- B2AsSb (space group R3m): HSE06@PBE calculated band gap 1.27 eV
- siderite (FeCO₃), shear strain of +6.75% between the [11̄00] and [0001] directions: PBEsol net moment 0.80 μB/atom
- Ta₃Zr₂C₅ (space group R3̄m, No. 166): PBEsol volume 11.6 Å³/atom
- InSc₂Y₃N₆ (space group Cm, No. 8), (010) plane strained biaxially by -1.5%: PBEsol lattice constant a 16.88 Å, lattice constant b 3.361 Å, lattice constant c 5.702 Å, density 6.049 g/cm³, mean distance to the nearest neighbour 2.283 Å, shortest distance from In to its first shell of neighbours 2.314 Å
- greenockite (CdS), ε_biax = +2% in the (101̄0) plane, all other strains zero: HSE06@PBE calculated band gap 1.97 eV; vs expt.: unstrained CdS (wurtzite, P63mc): band gap = 2.53 eV (300 K)
- Ag₃La₃Si₂Ge (space group P6̄, No. 174), (0001) plane strained biaxially by +1%: r²SCAN strain normal to the (0001) plane -0.791 %
- SeVO₄F (space group C2/c, No. 15): PBE+U energy of formation -1.86 eV/atom
- Zn₂HgCdS₄ (space group P3m1, No. 156): PBEsol hole mass (harmonic mean over directions) 0.276 m_e
- MoVO₅ (space group I4mm, No. 107), with the lattice vectors of HfMoO₅: r²SCAN mean distance to the nearest neighbour 1.907 Å, mean distance from the V site to its 5 nearest neighbours 1.921 Å
- Ga₂AgCuSe₄ (space group I4̄, No. 82): r²SCAN volume 23.3 Å³/atom
- AlGaSc₂O₆ (space group P6̄m2, No. 187): SevenNet-l3i5 (machine-learned potential) (remark: without LO-TO splitting) top optical phonon 686 cm-1
- Cu2GaAlO4 (space group Pnnm), -4.5% biaxial strain in the (001) plane, other dimensions held: HSEsol calculated smallest direct gap 3.703 eV